| compound | space group | theory | G0W0 onset of fast impact ionisation for electrons [eV] | fast impact ionisation onset E<sub>onset</sub> for holes (G₀W₀) [eV] | G0W0 electron lifetime at 15 eV above the CBM [fs] | computed G0W0 quasiparticle gap used in the ionisation rate calculation [eV] |
|---|---|---|---|---|---|---|
| PbGe12Si11O48 | C2 | G0W0@r2SCAN | 15.8 | 14.6 | 11.7 | 5.92 |